Computed values

Crystal	Theory	Mean onsite force constant of the titanium atoms [N/m]	Mean onsite force constant of the cobalt atoms [N/m]	Mean onsite force constant of the arsenic atoms [N/m]
half-Heusler TiCoAs	r2SCAN	200	211	206